crystal	space group	functional	result
C10H18AuClCuN4O4	C2221	r2SCAN+rVV10	magnitude of the Au quadrupole coupling constant 1259 MHz; position of the highest-frequency peak in the gold NQR spectrum 630 MHz
MnPd5In2	Fmmm	r2SCAN + spin-orbit coupling	MCA constant 0.038 MJ/m³; magneto-crystalline anisotropy energy E_MCA 0.031 meV per magnetic atom
LaAuOSe	Cmme	DFT-r2SCAN	gold electric field gradient (Vzz) -30.3 ×10²¹ V/m²; electric field gradient asymmetry η at the gold nucleus 0.56
Zr2Mn3Ni	R-3m	DFT-r2SCAN	spin-wave exchange stiffness D 453 meV Å²; micromagnetic exchange constant 14 pJ/m